Calculated properties

Crystal	Space group	Method	Density of states at the Fermi level [per eV per atom]
NbHf2Mg	P4/mmm	DFT-r2SCAN	1.08
Cr2NpSi2C	P4/mmm	DFT-r2SCAN	0.35
Co3S4	C2/m	DFT-r2SCAN	0.21
Sr3In3Ga2	Cmcm	DFT-r2SCAN	0.25